Computed values

Compound, Symmetry, Theory, Result
Zr2Ru5AlSi2, P4/mbm, r²SCAN, unscreened plasma energy of free electrons 2.48 eV; least unscreened plasma energy over polarisations 1.52 eV; lowest plasmon 20.91 eV; sunlight absorbed by an opaque piece 50 %; daylight through a 10 nm film 20 %; width of hyperbolic range 0.00 eV
Cs2Ag2Br5, P4/mmm, r2SCAN+rVV10, unscreened plasma energy of free electrons 2.20 eV; least unscreened plasma energy over polarisations 0.15 eV; lowest plasmon 1.73 eV; width of clear window above plasmon 0.00 eV; sunlight absorbed by an opaque piece 79 %; daylight through a 10 nm film 95 %
ZrTa5Nb4, P4/mmm, r²SCAN, unscreened plasma energy of free electrons 6.37 eV; least unscreened plasma energy over polarisations 4.32 eV; lowest plasmon 13.46 eV; plasmonic quality −ε1/ε2 at 633 nm 0.47; sunlight absorbed by an opaque piece 32 %; daylight through a 10 nm film 34 %
ScZrPt6, P4/mmm, r²SCAN, unscreened plasma energy of free electrons 3.81 eV; least unscreened plasma energy over polarisations 3.69 eV; lowest plasmon 12.47 eV; sunlight absorbed by an opaque piece 44 %; daylight through a 10 nm film 13 %; width of hyperbolic range 0.00 eV
La3Ru8P8, P4/mmm, r²SCAN, unscreened plasma energy of free electrons 2.94 eV; lowest plasmon 17.22 eV; sunlight absorbed by an opaque piece 51 %; daylight through a 10 nm film 28 %; width of hyperbolic range 0.00 eV; mean interband ε2 from 800 to 2500 nm 21
Sr3Pd3Zn8, Immm, r²SCAN, unscreened plasma energy of free electrons 4.62 eV; least unscreened plasma energy over polarisations 3.55 eV; lowest plasmon 10.84 eV; plasmonic quality −ε1/ε2 at 633 nm 0.70; sunlight absorbed by an opaque piece 31 %; daylight through a 10 nm film 33 %
Li2Ag2Al, C2/m, r²SCAN, unscreened plasma energy of free electrons 7.68 eV; least unscreened plasma energy over polarisations 6.38 eV; lowest plasmon 9.04 eV; plasmonic quality −ε1/ε2 at 633 nm 2.1; sunlight absorbed by an opaque piece 18 %; daylight through a 10 nm film 48 %
YbPdGa, Pnma, r²SCAN, unscreened plasma energy of free electrons 3.55 eV; least unscreened plasma energy over polarisations 2.49 eV; lowest plasmon 13.45 eV; plasmonic quality −ε1/ε2 at 633 nm 0.45; sunlight absorbed by an opaque piece 34 %; daylight through a 10 nm film 30 %
La2Ir3AuGa4, P-4m2, r²SCAN, unscreened plasma energy of free electrons 3.90 eV; least unscreened plasma energy over polarisations 2.62 eV; lowest plasmon 13.61 eV; plasmonic quality −ε1/ε2 at 633 nm 0.13; sunlight absorbed by an opaque piece 40 %; daylight through a 10 nm film 26 %
Y5Ni2Sb, I4/mcm, r²SCAN, unscreened plasma energy of free electrons 2.00 eV; lowest plasmon 13.37 eV; plasmonic quality −ε1/ε2 at 633 nm 0.14; sunlight absorbed by an opaque piece 45 %; daylight through a 10 nm film 33 %; width of hyperbolic range 0.00 eV
Sn4SbP2, R-3m, r2SCAN+rVV10, unscreened plasma energy of free electrons 4.80 eV; least unscreened plasma energy over polarisations 3.53 eV; lowest plasmon 15.45 eV; plasmonic quality −ε1/ε2 at 633 nm 0.62; sunlight absorbed by an opaque piece 25 %; daylight through a 10 nm film 10 %
Sc2AuGe, P21/m, r²SCAN, unscreened plasma energy of free electrons 3.30 eV; least unscreened plasma energy over polarisations 2.13 eV; lowest plasmon 13.86 eV; sunlight absorbed by an opaque piece 48 %; daylight through a 10 nm film 27 %; width of hyperbolic range 0.00 eV
Sn6SbAs2Te3, C2/m, r2SCAN+rVV10, unscreened plasma energy of free electrons 5.54 eV; least unscreened plasma energy over polarisations 5.08 eV; lowest plasmon 15.32 eV; plasmonic quality −ε1/ε2 at 633 nm 0.62; sunlight absorbed by an opaque piece 28 %; daylight through a 10 nm film 12 %
ScFe3Si2, P6/mmm, r²SCAN, unscreened plasma energy of free electrons 1.64 eV; least unscreened plasma energy over polarisations 1.47 eV; lowest plasmon 18.65 eV; plasmonic quality −ε1/ε2 at 633 nm 0.21; sunlight absorbed by an opaque piece 42 %; daylight through a 10 nm film 25 %
IrGaGe2, Cmcm, r²SCAN, unscreened plasma energy of free electrons 3.18 eV; least unscreened plasma energy over polarisations 1.75 eV; lowest plasmon 18.89 eV; sunlight absorbed by an opaque piece 48 %; daylight through a 10 nm film 18 %; width of hyperbolic range 0.07 eV
Y2Au4ZnAl3, P-4m2, r²SCAN, unscreened plasma energy of free electrons 5.15 eV; least unscreened plasma energy over polarisations 3.96 eV; lowest plasmon 11.96 eV; plasmonic quality −ε1/ε2 at 633 nm 1.1; sunlight absorbed by an opaque piece 35 %; daylight through a 10 nm film 43 %